First-principles data

rev-vdW-DF2//r2SCAN+rVV10 gives the etch step (*O)3SiF + HF(g) + iPrOH(g) → (*O)2SiF2 + *OH + CH3(CH(CH3)(OH))(g) (HF breaking the Si-O back bond, with iPrOH as the proton's relay) on amorphous SiO$_2$ with a surface OH density of 4.1 nm⁻² (at the Si atom initially bonded to one F (1.58 Å) and three O (1.60, 1.61, 1.63 Å), 1.61 Å bond cleaved, 1.45 nm² surface cell) (remark: r2SCAN+rVV10 missed its lab check on barriers; one patch of a glass that a learned potential made; one site of one small amorphous model; the reference surface relaxed to a lower form; the surface is metastable, as it has a lower form) a reaction barrier measured from the adsorbed initial state of 0.86 eV, a transition-state energy minus the sum of the isolated reactant energies of -0.43 eV and a reverse activation barrier with respect to the adsorbed final state of 1.55 eV.
rev-vdW-DF2//r2SCAN+rVV10 predicts that the reaction SiH3CH3(g) → SiH3* + CH3* (dissociative adsorption; the two halves go to the two atoms of one dimer) at whichever two nearby dimer atoms give the lowest path (bare Si and bare Si) on clean Si(001)-(2×1) (2.36 nm² surface cell) (remark: r2SCAN+rVV10 missed its lab check on barriers) has an activation energy with respect to the adsorbed reactant of 1.31 eV, a ΔE‡ measured from the infinitely separated reactants of 0.75 eV, a barrier for the reverse reaction of 2.88 eV and an overall energy barrier (largest rise from any state to a later one) of 1.31 eV.